Simulation summary

## ZrSnS4, freestanding sheet, +1% biaxial strain in its plane
PET-OMat-S (machine-learned potential) results
strain energy per atom: 1.910 meV per atom
mean normal membrane stress (tension positive): 0.753 N/m

## MnP-type NiSi (space group Pnma), +1.5% biaxial strain in the (001) plane, other dimensions held
MACE-MPA-0 (machine-learned potential) results
strain energy per atom: 6.279 meV per atom
mean in-plane stress (negative in compression): 5.325 GPa

## In3Ga2AlP6 (space group P3m1), -2.4% biaxial strain in the (0001) plane
GGA-PBEsol results
strain energy per atom: 13.65 meV per atom
mean in-plane stress (negative in compression): -4.069 GPa

## ZnSn3O4 (space group I4mm), -2% uniaxial strain along [001]
SevenNet-l3i5+D3(BJ) (machine-learned potential) results
strain energy per atom: 0.609 meV per atom
longitudinal stress in uniaxial tension (+) or compression (−): -0.573 GPa